First-principles data

crystal	space group	system	theory	remark	result
monoclinic gallia	-	oxygen divacancy, charge +1, spin 1/2, on the O site with 3 Ga at a mean 1.91 Å and the O site with 3 Ga at a mean 1.87 Å, about C1 symmetry, nucleus: Ga with 3 O at 1.87 to 1.91 Å and 1 Ga at 2.56 Å, 2.56 Å from the atom with the most spin	PBEsol on HSE06 geometries	this charge is never the stable one	CQ(⁶⁹Ga) 27.2 MHz; atomic spin population (Voronoi partitioning) 0.126 electrons
wurtzite GaN	P63mc	Sc on Ga's site next to interstitial F, charge 0, spin 1/2, about Cs symmetry, nucleus: Ga with 4 N at 1.94 to 1.95 Å, 4.15 Å from the atom with the most spin, mean of 2 alike	HSE06	this charge is never the stable one	CQ(⁶⁹Ga) -1.20 MHz; EFG asymmetry (Vxx − Vyy)/Vzz 0.44; atomic spin population (Voronoi partitioning) 0.002 electrons; p-projected spin magnetization within the atom's PAW sphere 0.001 electrons; d contribution to the site's PAW-sphere spin magnetisation 0.001 electrons